HSE06+D3(BJ) gives a neutral V-on-W antisite (next to 3 S and 3 Se) in WVS2Se2 [P3m1] (36-atom cell) a net spin moment of the cell of 6.112 μB and a largest spin moment on one atom of 1.144 μB. optB88-vdW predicts that a neutral F interstitial in HPbOI [C2/m] (32-atom cell, from the pure elements) (remark: doubtful: it includes the strain energy of another functional's geometry) has a defect formation energy of -1.4 eV.